DFT results

- Cs₃Sc₃SnS₈ [R3̄m]: r2SCAN+rVV10 calculated E_gap 0.81 eV
- BiPd₂O₄ [P1̄]: hybrid DFT (HSE06) calculated E_gap 0.51 eV